With r2SCAN meta-GGA, we obtain for neutral Cr on the Ti site (Cr_Ti) in Cr2TiO4 (Fddd) (28-atom cell) a net spin moment of the cell of 2 μB and a largest spin moment on one atom of 3.088 μB. With HSE06 hybrid DFT, we obtain for the (100) surface of La6AgGa (I4/mmm) (5.3 Å film) (remark: doubtful: it includes the strain energy of another functional's geometry) a surface energy of 0.7 J/m². With HSE12s, we obtain for the (11-20) surface of KCdBiCl6 (P312) (10.4 Å film) an electron affinity of 3.6 eV. Calculations on CuAgMnSiS4 (I-4) with HSE06 hybrid DFT yield a density of 3.928 g/cm³, a mean distance to the nearest neighbour of 2.254 Å, a lattice constant a of 5.461 Å, a lattice constant c of 10.85 Å, a mean distance from Cu to its 4 nearest neighbours of 2.332 Å and a mean distance from Ag to its 4 nearest neighbours of 2.531 Å. With v2-sregTM, we obtain for the (110) surface of YScIrNi (F-43m) (9.2 Å film) a work function of 3.6 eV. With HSE06 hybrid DFT, we obtain for a neutral Li interstitial in Pb7SSe4Te2 (C2/m) (42-atom cell) a theoretical widest gap near the Fermi level of 0.825 eV and a theoretical gap between filled and empty levels of 0.000 eV. Calculations on Ga substituting for Ta in rock-salt TaC (Fm-3m) (1 in 27) with r2SCAN+SOC yield a density of states within about 0.4 eV of the Fermi level of 0.274 states/eV per atom. With r2SCAN meta-GGA, we obtain for neutral Zr on the Ru site (Zr_Ru) (14-fold site) in ZrV4Ru5 (P4/mmm) (40-atom cell) a density of states within about 0.4 eV of the Fermi level of 0.979 states/eV per atom. With DFT (PBEsol), we obtain for the (110) surface of YSc4 (I4/mmm) (9.3 Å film) a surface energy of 1.2 J/m². Calculations on BaPb3Ca4Te8 (I4/mmm) with r2SCAN meta-GGA yield a volume of 35 Å³ per atom. With HSE06 hybrid DFT, we obtain for an isolated sheet of HfSnPtS6 (P312) (2 layers) an electron affinity of 4.8 eV. Calculations on the (11-20) surface of Pb2CdSnTe4 (R3m) (8.9 Å film) with DFT (PBEsol) yield an electron affinity of 4.0 eV. With r2SCAN+D3(BJ)-ATM, we obtain for a substitutional Na impurity at the Mg site (Na_Mg) in karrooite (MgTi2O5) (Cmcm) (1 in 6) a net spin moment of the cell of 0.999 μB and a largest spin moment on one atom of 0.108 μB. Calculations on a neutral vacancy on the As sublattice (V_As) (site 2 of 2) in Al7P5As2 (R3m) (56-atom cell) with r2SCAN meta-GGA (remark: doubtful: the moment doesn't fit the electron count, so bands are partly filled on this k-mesh) yield a theoretical widest gap near the Fermi level of 0.583 eV and a theoretical gap between filled and empty levels of 0.000 eV. With DFT (PBEsol), we obtain for the (001) surface of Ni3Si4 (C2/m) (17.9 Å film) a theoretical band gap of 0.0 eV. With HSE03, we obtain for the (11-20) surface of MgSn4Te5 (R-3m) (8.8 Å film) an ionization potential of 5.0 eV. With r2SCAN meta-GGA, we obtain for a neutral vacancy on the Pd sublattice (V_Pd) (9-fold site) in Pd2Si (P4/nmm) (24-atom cell) a density of states within about 0.4 eV of the Fermi level of 0.203 states/eV per atom. Calculations on Zr2AgAl2 (P4/mbm) with DFT (PBEsol) yield a density of states within about 0.4 eV of the Fermi level of 0.506 states/eV per atom. Calculations on a substitutional Cd impurity at the Mg site (Cd_Mg) (10-fold site) in BaMg8Al4 (I4/mmm) (1 in 32) with r2SCAN+SOC yield a density of states within about 0.4 eV of the Fermi level of 0.360 states/eV per atom. With MEAM (force field), we obtain for the (10-10) surface of MnCo (P-3m1) (8.5 Å film) a surface energy of 1.6 J/m². With PET-OMat-S (machine-learned potential), we obtain for the (001) surface of CaMnF6 (Fm-3m) (8.1 Å film) a surface energy of 0.3 J/m². Calculations on the (110) surface of rock-salt GaTe (Fm-3m) (6.1 Å film) with TASK yield a density of states within about 0.2 eV of the Fermi level of 0.451 states/eV per atom. Calculations on the (001) surface of Cr2Al3 (P4_132) (11.3 Å film) with rev-vdW-DF2 (remark: doubtful: it includes the strain energy of another functional's geometry) yield a surface energy of 2.0 J/m². Calculations on a neutral vacancy on the Ga sublattice (V_Ga) (9-fold site) in Sr2IrGa2 (C2/m) (30-atom cell) with r2SCAN meta-GGA yield a largest shift of a host atom of 0.431 Å. Calculations on Ti3Ta2C4 (C2/m) with r2SCAN meta-GGA yield a shortest distance between two atoms of 2.096 Å. Calculations on Ni3ZnAl2 (P4/mmm) with MACE-MPA-0 (machine-learned potential) yield a bulk modulus of 156 GPa. With r2SCAN-L, we obtain for a neutral vacancy on the Hf sublattice (V_Hf) (3-fold site) in Hf4C3S (R-3m) (32-atom cell) a density of states within about 0.4 eV of the Fermi level of 0.140 states/eV per atom. Calculations on the (110) surface of Co4CuGa5 (P4/mmm) (8.0 Å film) with r2SCAN+rVV10 yield a theoretical band gap of 0.0 eV. With r2SCAN meta-GGA, we obtain for RbTlLiMnH6 (P3m1) a formation energy of -0.1 eV per atom. With r2SCAN+SOC, we obtain for Zr6C5O (C2/m) a density of states within about 0.4 eV of the Fermi level of 0.218 states/eV per atom. With DFT (PBEsol), we obtain for Au substituting for Cu in Co2AgCu (I4/mmm) (1 in 9) a density of states within about 0.4 eV of the Fermi level of 1.144 states/eV per atom, a spin polarisation near the Fermi level of -73.66 %, a net spin moment of the cell of 30.7 μB and a largest spin moment on one atom of 1.740 μB. Calculations on LaYNiCu (Amm2) with r2SCAN-L (remark: doubtful: it includes the strain energy of another functional's geometry) yield a formation energy of -0.3 eV per atom.